Simulation summary

Compound  Space group  Theory  Result
CsNCl  #14  r2SCAN+rVV10  effective hole mass parallel to b 1.6 m_0; hole mass parallel to the c-axis 1.6 m_0
La2AuAl6Si4  R-3m  r2SCAN  La 5d contribution to N(E$_F$) in states per eV per La atom 0.64; La 4f contribution to N(E$_F$) in states per eV per La atom 0.077; Au 5d contribution to N(E$_F$) in states per eV per Au atom 0.027; Al 3p contribution to N(E$_F$) in states per eV per Al atom 0.13; Si 3p contribution to N(E$_F$) in states per eV per Si atom 0.14